Calculated properties

With RPBE on r²SCAN+rVV10 geometries, we obtain for a shorted capacitor of polar (Pca21) ZrO2 (001) between Ti-ended TiN(111) electrodes (8 cation planes thick, rock-salt TiN strained to fit the film, abrupt single-domain model, polarization counted from cubic fluorite, with 1/2 O removed for each outermost cation at its top interface) (remark: not checked against measurements; a band edge is near the Fermi level in r2SCAN+rVV10, so carriers may spill into the film; electrons in the film probably pin an interface's barrier; such voltages were far off in lab checks, mostly with the wrong sign) a built-in voltage (top electron barrier minus bottom, at zero displacement field) of -0.21 V.
Calculations on the Pt(111)/w-Al0.67Sc0.33N(0001)/Pt(111) capacitor in short circuit (8 cation planes thick, ordered alloy with zigzag chains of the rarer cation, fcc Pt strained to fit the film, abrupt single-domain model, with Ta in place of the metal of the electrode's first plane at its top interface) with r²SCAN+rVV10 (remark: not checked against measurements; an electrode reconstructed; such voltages were far off in lab checks, mostly with the wrong sign) yield a built-in voltage (top electron barrier minus bottom, at zero displacement field) of -0.72 V.
Calculations on a shorted capacitor of wurtzite AlN (0001) between Pt(111) electrodes (8 cation planes thick, fcc Pt strained to fit the film, abrupt single-domain model, with 1 N removed and 1 O added for each outermost cation at its top interface) with TASK on r²SCAN+rVV10 geometries (remark: not checked against measurements; an electrode reconstructed; such voltages were far off in lab checks, mostly with the wrong sign) yield a built-in voltage (top electron barrier minus bottom, at zero displacement field) of -2.03 V.
Calculations on a short-circuited capacitor of tetragonal P4mm PbZr0.5Ti0.5O3(001) with Rh-terminated RhAl(001) electrodes (16 cation planes thick, ending in (Zr,Ti)O2 below and PbO above, ordered alloy, CsCl-type RhAl strained to fit the film, abrupt single-domain model) with r²SCAN+rVV10 (remark: not checked against measurements; the electrode is strained by up to 5.2%; a band edge is near the Fermi level in r2SCAN+rVV10, so carriers may spill into the film; such voltages were far off in lab checks, mostly with the wrong sign) yield a built-in voltage (top electron barrier minus bottom, at zero displacement field) of 0.64 V.
Calculations on a shorted metal-ferroelectric-metal structure of Pca2_1 Hf0.5Zr0.5O2(001) with W(110) as top and bottom electrodes (8 cation planes thick, ordered alloy, bcc W strained to fit the film, single domain, polarization counted from cubic fluorite, with Ga in place of all the outermost cations and 1/2 O removed for each outermost cation at its top interface) with LDA on r²SCAN+rVV10 geometries (remark: not checked against measurements; an interface reacted; such voltages were far off in lab checks, mostly with the wrong sign) yield a built-in voltage (top electron barrier minus bottom, at zero displacement field) of 0.60 V.
With TASK on r²SCAN+rVV10 geometries, we obtain for a shorted metal-ferroelectric-metal structure of Pca2_1 ZrO2(001) with W(110) as top and bottom electrodes (8 cation planes thick, bcc W strained to fit the film, abrupt single-domain model, polarization counted from cubic fluorite, with 1/2 O added and 1/2 H added for each outermost cation at its top interface) (remark: not checked against measurements; such voltages were far off in lab checks, mostly with the wrong sign) a built-in voltage (top electron barrier minus bottom, at zero displacement field) of -0.34 V.
Calculations on a short-circuited TiN(111)/Al0.67Sc0.33N(0001)/TiN(111) capacitor with a wurtzite film and Ti-terminated electrodes (8 cation planes thick, ordered alloy with zigzag chains of the rarer cation, rock-salt TiN strained to fit the film, abrupt single-domain model, with Hf in place of all the outermost cations at its top interface) with r²SCAN+rVV10 (remark: not checked against measurements; the electrode is strained by up to 5.6%; such voltages were far off in lab checks, mostly with the wrong sign) yield a built-in voltage (top electron barrier minus bottom, at zero displacement field) of -0.30 V.